Formula	Symmetry	Case	Functional	Remark	Result
ordered ZnSe0.25S0.75	P-43m	substitutional germanium impurity at the sulfur site, atomically ordered alloy	r²SCAN	this charge state isn't settled	QTAIM charge of the Ge atom with the defect in the +1 charge state -0.13 e
TS1 for F⁻ cleaving the Si-N bond of Si(NH2)3-NH2, a Si3N4 cluster model, in water	-	no further explicit waters, etchant at 1 mol/L, associative path; at this point: Si-F forms	ωB97M-V/SMD//B3LYP-D4	-	WBI of the Si–N bond to the leaving group 0.76; partial charge on the central Si from IAO population analysis 1.73 e; IAO partial charge of the leaving nitrogen atom -1.06 e; Si-F Wiberg bond order (forming bond) 0.17
amorphous HfO2 on amorphous In2O3	-	In atom (bonded to 5 O at 2.11 to 2.34 Å; 2.8 Å from the defect's centre; 3.4 Å into the amorphous In2O3 from the interface) at an O vacancy with 2 N in place of 2 O beside it (charge +5; spin moment 1 μB; 0.7 Å into the amorphous In2O3 from the interface) in a stack	HSE06 ΔSCF	atoms' shifts narrowly missed their lab check; one small model of the interface; the mean of any spin-split line; includes a wider rearrangement of the stack; an unsure alignment; atoms move off their sites; the defect has rebonded away from its first site	ΔBE(In 3d) vs. the interior mean of defect-free amorphous In2O3 0.83 eV
3C polytype of SiC (F-43m) with vanadium substituting for 6.25% of the silicon at a dopant density of 3.0×10²¹ cm⁻³	-	ordered doping, neutral -42m-symmetry centers, lattice parameters constrained to undoped r2SCAN values, excluding spin-orbit coupling	LAK on r2SCAN geometries	not checked against measurements; another form is close in energy, and other methods may prefer it	M_rms·V_cell for dopant scattering of electrons (q = 1.44 Å⁻¹, states 0.00 eV from Ec) 3 eV Å³
isolated Mo atom adsorbed on the basal plane of single-layer 1T-SnS2	-	-	transition-state theory on r2SCAN+rVV10	this method missed its lab check on barriers; assumes that the spin changes freely along the path	rate constant k_hop(25 °C) per path, easiest direction 1.1e-14 s⁻¹; rate constant k_hop(100 °C) per path, easiest direction 2.9e-09 s⁻¹; rate constant k_hop(250 °C) per path, easiest direction 0.0044 s⁻¹; rate constant k_hop(400 °C) per path, easiest direction 12 s⁻¹
fluorinated β-Ga2O3 (010) surface with an F coverage of 11.6 nm⁻²	-	ligand transfer F* + TiCl4 → Cl* + TiFCl3, which hands Cl to a top Ga atom (originally bonded to 3 F and 2 O; already with 2 Cl in place of as many F), 1.37 nm² supercell	r2SCAN+rVV10	not checked against measurements; the surface is metastable, as it has a lower form	adsorption energy of the unreacted molecule (negative = exothermic) -1.40 eV
α-cristobalite SiO2(101) with 4.9 single silanols per nm²	-	band of the Si-O stretch of OH bonded to Si (mixed with the motion of the slab's own bonds; the highest in wavenumber of 3 such; one mode per cell) at the reacting site after the step O-H* + SiPh(OMe)3 → O-SiPh(OMe)2* + MeOH, 1.6 nm² cell	rev-vdW-DF2	not checked against measurements; the product may have lower forms	per-cell infrared absorption intensity for light polarized normal to the surface 12 km/mol
unsaturated bond on a Ga atom bonded to three As atoms, close to the interface of Al2O3 on In0.5Ga0.5As(110)	-	0.8 Å into the In0.5Ga0.5As from interface 2, the lower (110) face of In0.5Ga0.5As against Al2O3, total charge +1, reaction: Ga-H + H in a bond of the channel → bare Ga + H2	HSE06 + transition-state theory with a kT/h prefactor	one path at one site in one model; the bonds that change differ from those named; not checked against measurements	lg(kf/s⁻¹), ZPE-corrected, at 125 °C 2.5; lg(kf/s⁻¹), ZPE-corrected, at 400 °C 7.0; log10 k_−1 (k_−1 in s⁻¹, reverse step, ZPE-corrected) at 125 °C -1.2; log10 k_−1 (k_−1 in s⁻¹, reverse step, ZPE-corrected) at 400 °C 4.8
the gas-phase dissociative ionization e⁻ + Pt(CO)3(CNMe) → Pt(CO)3 + CNMe⁺ + 2 e⁻	-	CNMe: methyl isocyanide	PBE0-D3(BJ)//ωB97X-D3(BJ)	not checked against measurements	thermochemical threshold Eth(0 K) 12.13 eV
reaction Ru(C6H6)(tmm)* → Ru(tmm)* + C6H6* on Ru(0001) precovered with 7.5 NH per nm²	-	1.59 nm² cell, tmm: trimethylenemethane	RPBE//rev-vdW-DF2	the layer has a lower arrangement that the search missed; the path may rise further; only an estimate, as no saddle converged; the reactant is unbound in this method, so this means little	ETS − EIS, with the adsorbed reactant as initial state 0.89 eV
Be/Si co-substituted wurtzite GaN with cation-site fractions of 4.17% Be and 4.17% Si	-	zero stress, one Ga44Be2Si2N48 special quasirandom structure (SQS)	r²SCAN	not checked against measurements	square of the thickness-mode electromechanical coupling factor kt 1.2 %
amorphous 2:1:1 indium-gallium-zinc oxide	-	O atom (bonded to 2 In and 1 Ga; to 3 In and 1 Ga without the defect; 2.70 Å from the defect) at an O vacancy holding two H (charge 0; as two H on metals; the missing O was bonded to 3 In; nearest metals In at 1.9 Å, In at 2.1 Å, In at 2.3 Å, In at 3.1 Å and Ga at 3.4 Å)	r²SCAN	such values missed their lab check; a learned potential made the glass	nuclear quadrupole coupling constant C_Q of ¹⁷O 3.77 MHz; electric field gradient asymmetry parameter 0.57